Crystal; Functional; Remark; Electron barrier [eV]; Hole barrier [eV]
P63/mmc La(0001) on P2/c YTaO4(001); r²SCAN+rVV10 with HSE06 band edges; this method failed a lab check: a barrier's change between two metals on one substrate; 0.625; 5.01
HfH2(101) [I4/mmm] on ZnGeP2(100) [I-42d]; r²SCAN+rVV10 with HSE06 band edges; this method failed a lab check: a barrier's change between two metals on one substrate; 1.20; 0.669